Within ωB97M-V//r²SCAN+rVV10, the reaction O-Hf(C5H5)(NMe2)2* → O-Hf(C5H5)(NMeCH2)* + HNMe2 (hydrogen transfer between ligands; following O-H* + HfCp(NMe2)3 → O-Hf(C5H5)(NMe2)2* + HNMe2; the grafted Hf is bonded to one O of the surface) on α-cristobalite SiO2(101) with 4.9 single silanols per nm² (1.63 nm² cell) (remark: not checked against measurements) is found to have a forward reaction barrier, Ea,fwd of 1.68 eV and a reverse barrier from the adsorbed products of 0.96 eV.